First-principles data

* monoclinic RhCu2Al6 intermetallic [C2/m], at 15 GPa: MACE-MPA-0 (machine-learned potential) mean atomic volume 15 Å³/atom
* tin(II) selenide, 2D slab, in-plane εxx = εyy = +1.5%: LDA (remark: without LO-TO splitting) top zone-centre optical mode 203 cm-1
* monoclinic indium aluminum arsenide InAl3As4 [P2/m]: PBEsol N(E) within ~0.2 eV of EF 0.287 states/eV per atom
* orthorhombic SnSi4Ge5 [Imm2]: PET-OMAD-S (machine-learned potential) G_Hill 38.18 GPa, Young's modulus (Voigt–Reuss–Hill average) 96.86 GPa, isotropic Poisson ratio (VRH) 0.269, Vickers hardness HV from an empirical formula 5.765 GPa, speed of sound (longitudinal, polycrystalline) 5.241 km s⁻¹, aggregate shear-wave velocity VS 2.949 km s⁻¹
* monoclinic Sn8S3Se3Te2 [Pm], -3% [100] uniaxial strain: optB88-vdW strain-induced change in total energy 1.478 meV atom⁻¹, uniaxial tensile stress (negative in compression) -0.527 GPa
* Mo2SSe3 [P-6m2], -0.5% biaxial strain in the (0001) plane: GFN1-xTB (tight binding) (remark: doubtful: it relaxed to a cell whose proportions differ from the given one's by over 8%) mean atomic volume 19 Å³/atom
* hexagonal cesium lithium sulfide CsLiS [P63/mmc]: PBEsol me* 0.33 m_0
* monoclinic hafnium zirconium vanadium sulfide HfZrV2S8 [P2/m], ferromagnetic: PBE+D3(BJ) N(E) within ~0.4 eV of EF 0.490 states/eV per atom, spin polarization near the Fermi level 68.03 %, largest local magnetic moment (spin contribution) 1.049 Bohr magnetons